Simulation summary

a shorted capacitor of polar (Pca21) ZrO2 (111) between Ru(0001) electrodes, 6 cation planes thick, hcp Ru strained to fit the film, abrupt single-domain model, polarization counted from cubic fluorite by r2SCAN+rVV10 (remark: this method missed its lab check; includes any change in the interface's bonding) -> Δφ$_{Bn}$ on switching P from pointing toward the electrode to pointing away from it -0.23 eV, thick-film-scaled ΔΦ$_B$ for electrons (P away from electrode − P toward electrode) -0.20 eV, effective screening length λ -0.028 Å
isolated Be⁰–Lu⁰ atom pair, μ < 0 if Lu is δ−, lowest-energy electronic solution found by scalar-relativistic r2SCAN -> dipole moment function μ(R) at R = 0.45 Å 0.85 D, dipole moment function μ(R) at R = 0.5 Å 1.10 D, dipole moment function μ(R) at R = 0.6 Å 1.71 D, dipole moment function μ(R) at R = 0.7 Å 2.36 D, dipole moment function μ(R) at R = 0.8 Å 2.90 D, dipole moment function μ(R) at R = 0.9 Å 3.30 D
CH$_4$ adsorbed on the Ni/Si termination of NiSi(111) by rev-vdW-DF2 -> intra-adsorbate C–H bond length 1.10 Å
amorphous SiO2 with 4.1 Si-CH3 per nm², N atom (in a molecule with no bond to the surface; bonded to 2 C and Si; one of 2 alike) of intact adsorbed SiH2(NEt2)2, coverage 0.69 per nm² by PBEsol ΔSCF on r2SCAN+rVV10 geometries (remark: its lab check passed, but had no case like this; one small patch, and a learned potential made the glass) -> binding energy E$_b$ of the nitrogen 1s level with respect to the vacuum level of the surface without adsorbates (calibrated to one measured line) 402.72 eV
fifth transition state in the aqueous cleavage of the Si-N bond of Si(NHSiH3)2(OH)-NHSiH3 (a cluster model of silicon nitride) by water (helped by H3PO4), 3 further explicit waters, etchant at 1 mol/L, associative path; at this point: Si-O breaks by B3LYP-D4/C-PCM (remark: the vibrations don't confirm a saddle) -> Si–N distance to the leaving group 1.973 Å, modulus of the imaginary frequency ω$_i$ 30 cm⁻¹
wurtzite GaN [P6$_3$mc], point defect Mo$_\text{Ga}$, total magnetization (μB): 1 for q = +2, 2 for q = +1 by HISS + one-dimensional multiphonon theory with HSE06 coupling (remark: from an extrapolated curve; other routes probably dominate; such values missed their lab check badly, and real capture can be far faster) -> direct MPE hole capture cross section at 300 K (initial charge +1) 3.5e-22 cm²
the reaction CHCHO* + O* → CHCO* + OH* on Rh(211) by harmonic transition-state theory on optB88-vdW//rev-vdW-DF2 (remark: the same calculation in rev-vdW-DF2 missed its lab check on barriers) -> log10 of the site-normalized forward rate constant in s⁻¹ at unit coverages, 200 °C -1.9, log10 of the site-normalized forward rate constant in s⁻¹ at unit coverages, 300 °C 0.7, log10 of the site-normalized forward rate constant in s⁻¹ at unit coverages, 400 °C 2.5, log10 of the reverse rate constant in s⁻¹ at 300 °C, per site at unit coverages -4.8
wurtzite ZnO, point defect Au$_\text{Zn}$, charge state +1 by DFT-r2SCAN (remark: such values missed their lab check, which had only other elements) -> average initial-state Zn 2p core-level shift (CLS, binding-energy scale) from pristine bulk for 2 atoms in the shell 3.0 Å from the defect center, lower in value of the shell's 2 environments 0.47 eV, average initial-state Zn 2p core-level shift (CLS, binding-energy scale) from pristine bulk for 2 atoms in the shell 3.0 Å from the defect center, higher in value of the shell's 2 environments 0.65 eV, ΔE$_B$(Zn 2p) w.r.t. perfect bulk (initial-state approx., 1 atom, 3.1 Å from defect center) 0.38 eV, initial-state E$_B$(defective) − E$_B$(pristine) for Zn 2p, averaged over 2 atoms 3.4 Å from the defect center 0.43 eV, initial-state E$_B$(defective) − E$_B$(pristine) for Zn 2p, averaged over 2 atoms 3.5 Å from the defect center 0.30 eV, ΔE$_B$(Zn 2p) w.r.t. perfect bulk (initial-state approx., 1 atom, 5.4 Å from defect center) 1.34 eV